First-principles data

## a-In–Ga–Zn–O with cation ratio In:Ga:Zn = 4:1:1, In atom (neighbours O at 2.07, 2.09, 2.11, 2.14 and 2.15 Å; nearest metal In at 2.96 Å; 2.2 Å from the defect) at an O vacancy (charge +2; the missing O was bonded to 4 In; nearest metals In at 2.2 Å, In at 2.5 Å, In at 2.5 Å, In at 2.6 Å and In at 3.1 Å)
r2SCAN results
remark: not checked against measurements; a learned potential made the glass; without the cell's charged background, about 0.2 eV higher per unit of positive charge; with the core hole its sign may differ
initial-state In 1s binding energy relative to the average for indium in the defect-free film: 0.49 eV
initial-state ΔBE(In 1s) vs. the same atom without the defect: 0.66 eV

## gas-phase dissociation CuCp(PH3) → CuCp + PH3
CCSD(T)//ωB97X-D3(BJ) results
remark: not checked against measurements
bond cleavage energy at 0 K: 1.90 eV